DFT results

formula  method  remark  result
amorphous germanium-tellurium-sulfur (27 at.% Ge, 17 at.% Te and 56 at.% S)  r2SCAN+rVV10  a learned potential made the glass  density ρ 3.320 g/cc; elastic modulus 16.6 GPa; mean coordination number ⟨r⟩ 2.55; average bond length 2.309 Å; energy of formation -0.206 eV per atom
amorphous In35Sn35Mg30 oxide  r2SCAN+rVV10  a learned potential made the glass  density ρ 5.935 g/cc; elastic modulus 123 GPa; average cation coordination number 5.58; average bond length 2.097 Å; energy of formation -2.05 eV per atom
amorphous Ge20Te75Se5  r2SCAN+rVV10  a learned potential made the glass  density ρ 5.413 g/cc; elastic modulus 18.9 GPa; mean coordination number ⟨r⟩ 2.56; average bond length 2.706 Å; energy of formation 0.0668 eV per atom
amorphous As26Ge13Se35S26  r2SCAN+rVV10  a learned potential made the glass  density ρ 3.762 g/cc; elastic modulus 14.9 GPa; mean coordination number ⟨r⟩ 2.52; average bond length 2.350 Å; energy of formation -0.131 eV per atom
a-Al-B-Si-O (cation ratio Al:B:Si = 38:37:25)  r2SCAN+rVV10  a learned potential made the glass  density ρ 2.388 g/cc; elastic modulus 64.5 GPa; average cation coordination number 3.75; average bond length 1.621 Å; energy of formation -2.85 eV per atom
amorphous germanium-phosphorus-tellurium-selenium (24 at.% Ge, 14 at.% P, 33 at.% Te and 29 at.% Se)  r2SCAN+rVV10  a learned potential made the glass  density ρ 4.637 g/cc; elastic modulus 19.4 GPa; mean coordination number ⟨r⟩ 2.65; average bond length 2.487 Å; energy of formation -0.0185 eV per atom
a-Hf₃₀.₅Zr₄.₂Mg₃.₄O₄₀.₂N₂₁.₇  r2SCAN+rVV10  a learned potential made the glass  density ρ 9.025 g/cc; elastic modulus 154 GPa; average cation coordination number 5.91; average bond length 2.122 Å; energy of formation -2.92 eV per atom
a-Si₃₂.₈Sr₆.₆Mg₂.₁O₂₆.₉N₃₁.₆  r2SCAN+rVV10  a learned potential made the glass  density ρ 3.080 g/cc; elastic modulus 132 GPa; average cation coordination number 4.55; average bond length 1.982 Å; energy of formation -1.97 eV per atom
a-In-Al-Si-O (cation ratio In:Al:Si = 66:21:13)  r2SCAN+rVV10  a learned potential made the glass  density ρ 5.606 g/cc; elastic modulus 104 GPa; average cation coordination number 5.16; average bond length 2.037 Å; energy of formation -2.24 eV per atom
cobalt-titanium-boron amorphous alloy (55 at.% Co, 10 at.% Ti and 35 at.% B)  r²SCAN  a learned potential made the glass  density ρ 7.338 g/cc; mean coordination number ⟨r⟩ 11.6; average bond length 2.355 Å; energy of formation -0.165 eV per atom
a-Si₂₆.₃Al₁₂.₉O₃₈.₃N₂₂.₅  r2SCAN+rVV10  a learned potential made the glass  density ρ 2.854 g/cc; elastic modulus 154 GPa; average cation coordination number 4.13; average bond length 1.732 Å; energy of formation -2.25 eV per atom
a-Ti-Ge-La-Te-O (cation ratio Ti:Ge:La:Te = 21:6:5:68)  r2SCAN+rVV10  a learned potential made the glass  density ρ 5.141 g/cc; elastic modulus 52.4 GPa; average cation coordination number 4.53; average bond length 1.997 Å; energy of formation -1.72 eV per atom